Simulation summary

MACE-MPA-0 (machine-learned potential) run on ordered Cd₀.₂₅Zn₀.₇₅O (P3m1, no. 156) finished: E_f = -1.4 eV per atom